DFT results

Crystal, System, Theory, Remark, Ligand uptake energy (negative = exothermic) [eV]
LaCl3(10-10), "reaction La(hfac)* + Cl* + Hhfac(g) → La(hfac)2* + HCl(g) at a top La atom (originally bonded to 8 Cl), 1.96 nm² cell", HSE06-D3(BJ)//r2SCAN+rVV10, not checked against measurements, 0.02
F-covered amorphous HfO₂ (6.7 F atoms/nm²), "reaction Hf* + F* + Al(CH3)3(g) → Hf(CH3)* + AlF(CH3)2(g) at a top Hf atom (originally bonded to 5 F and 1 O), 1.19 nm² cell", ωB97M-V//r2SCAN+rVV10, "not checked against measurements; one patch of a glass that a learned potential made; the surface is metastable, as it has a lower form", 0.15
α-AlF₃ (01-12) surface with one additional AlF₃ unit on it, "reaction Al(SCH3)* + F* + CH3SH(g) → Al(SCH3)2* + HF(g) at the added Al atom (originally bonded to 5 F), 1.92 nm² cell", r2SCAN+rVV10, not checked against measurements, 0.53
"fluorinated bixbyite In2O3(111), with 3.4 F per nm²", "reaction In* + F* + Zn(C2H5)2(g) → In(C2H5)* + ZnF(C2H5)(g) at a top In atom (originally bonded to 3 O and 3 F), 1.78 nm² cell", r2SCAN+rVV10, not checked against measurements; a state may be metastable, 0.77
clean (0001)-oriented α-Al₂O₃ slab, "reaction Al* + Hhfac(g) → Al(hfac)* + H* (on O) at a top Al atom (originally bonded to 3 O), 1.37 nm² cell", r2SCAN+rVV10, not checked against measurements, -3.11
bare beta-Ga₂O₃(010), "reaction Ga(acac)2* + Hacac(g) → Ga(acac)3* + H* (on O) at a top Ga atom (originally bonded to 3 O), 1.37 nm² cell", rev-vdW-DF2//r2SCAN+rVV10, "not checked against measurements; a state may be metastable; crowded by its periodic images; the surface is metastable, as it has a lower form", -1.72
HfF4(100), "reaction Hf* + F* + iPrOH(g) → Hf(OiPr)* + HF(g) at a top Hf atom (originally bonded to 6 F), 1.52 nm² cell", rev-vdW-DF2//r2SCAN+rVV10, not checked against measurements, -0.15
bare CoO(100), "reaction Co(acac)* + Hacac(g) → Co(acac)2* + H* (on O) at a top Co atom (originally bonded to 5 O), 1.42 nm² cell", RPBE//r2SCAN+rVV10, not checked against measurements, 0.22
β-phase ZrF₄(-111), "reaction Zr(C2H5)* + F* + C2H6(g) → Zr(C2H5)2* + HF(g) at a top Zr atom (originally bonded to 6 F), 1.80 nm² cell", ωB97M-V//r2SCAN+rVV10, not checked against measurements, 3.02
fluorinated (110) surface of rutile SnO₂ bearing 9.3 F atoms per nm², "reaction SnCl3* + F* + HCl(g) → SnCl4* + HF(g) at a top Sn atom (originally bonded to 5 O and 1 F), 1.29 nm² cell", ωB97M-V//r2SCAN+rVV10, not checked against measurements; a state may be metastable; sensitive to the slab's thickness; the last uptake includes an O atom's return to its site, 0.67
ZnF₂(110) slab, "reaction Zn* + pyridine(g) → Zn(py)* (py = pyridine) at a top Zn atom (originally bonded to 5 F), 1.65 nm² cell", rev-vdW-DF2//r2SCAN+rVV10, not checked against measurements, -1.55
MgCl2(10-14), "reaction Mg(HCOO)* + Cl* + HCOOH(g) → Mg(HCOO)2* + HCl(g) at a top Mg atom (originally bonded to 5 Cl), 1.56 nm² cell", r2SCAN+rVV10, not checked against measurements, -0.20
amorphous form of AlOF, "reaction Al* + F* + HBr(g) → AlBr* + HF(g) at a top Al atom (originally bonded to 4 F and 2 O), in a rebuilt form of the surface, 1.39 nm² cell", r2SCAN+rVV10, not checked against measurements; one site of one small amorphous model, 0.22
F-covered amorphous SiO₂ (4.1 F atoms/nm²), "reaction Si* + F* + SiCl4(g) → SiCl* + SiFCl3(g) at a top Si atom (originally bonded to 3 O and 1 F), 1.45 nm² cell", r2SCAN+rVV10, not checked against measurements; one patch of a glass that a learned potential made, 0.03
"fluorinated wz-ZnO(10-10), 11.9 F nm⁻²", "reaction Zn* + F* + H2(g) → ZnH* + HF(g) at a top Zn atom (originally bonded to 4 F and 1 O), 1.34 nm² cell", RPBE//r2SCAN+rVV10, "not checked against measurements; a state may be metastable; the surface is metastable, as it has a lower form", 0.73
LaF3(0001), "reaction La(NMe2)* + F* + Ga(NMe2)3(g) → La(NMe2)2* + GaF(NMe2)2(g) at a top La atom (originally bonded to 9 F), 1.33 nm² cell", ωB97M-V//r2SCAN+rVV10, not checked against measurements; a state may be metastable, 1.05
unmodified (-111) face of monoclinic-phase ZrO₂, "reaction Zr(HCOO)2* + HCOOH(g) → Zr(HCOO)3* + H* (on O) at a top Zr atom (originally bonded to 6 O), 1.33 nm² cell", ωB97M-V//r2SCAN+rVV10, not checked against measurements; a state may be metastable, -1.82
uncovered (110) surface of TiO₂ in the rutile structure, "reaction Ti(CH3COO)* + CH3COOH(g) → Ti(CH3COO)2* + H* (on O) at a top Ti atom (originally bonded to 5 O), 1.15 nm² cell", RPBE//r2SCAN+rVV10, not checked against measurements; a state may be metastable; sensitive to the slab's thickness, 0.42
fluorinated (-111) surface of monoclinic ZrO₂ with 18.0 F atoms per nm², "reaction Zr* + F* + SiBr4(g) → ZrBr* + SiFBr3(g) at a top Zr atom (originally bonded to already come out onto the surface, 6.4 Å from its site, and has 6 F), in a rebuilt form of the surface, 1.33 nm² cell", ωB97M-V//r2SCAN+rVV10, "not checked against measurements; a state may be metastable; the surface has many rebuilt forms, and lower ones may exist; the surface is metastable, as it has a lower form", -0.31
SnF₄(001) slab, "reaction SnCl3* + F* + HCl(g) → SnCl4* + HF(g) at a top Sn atom (originally bonded to 6 F), 1.65 nm² cell", r2SCAN+rVV10, not checked against measurements; a state may be metastable, 0.37
Ir(111) + adatom, "reaction Ir(hfac)2* + Hhfac(g) → Ir(hfac)3* + 0.5 H2(g) at the added Ir atom (originally bonded to 3 Ir), 1.59 nm² cell", rev-vdW-DF2//r2SCAN+rVV10, not checked against measurements, -0.36
bare bixbyite-type Y₂O₃(111), "reaction Y* + HCOOH(g) → Y(HCOO)* + H* (on O) at a top Y atom (originally bonded to 5 O), 1.94 nm² cell", r2SCAN+rVV10, not checked against measurements; a state may be metastable, -2.78
β-phase ZrF₄(100), "reaction Zr(hfac)* + F* + Hhfac(g) → Zr(hfac)2* + HF(g) at a top Zr atom (originally bonded to 6 F), 1.54 nm² cell", r2SCAN+rVV10, not checked against measurements; crowded by its periodic images, 0.16
NiCl₂(10-14) slab, "reaction Ni(THF)* + THF(g) → Ni(THF)2* at a top Ni atom (originally bonded to 5 Cl), 1.44 nm² cell", r2SCAN+rVV10, not checked against measurements, 0.01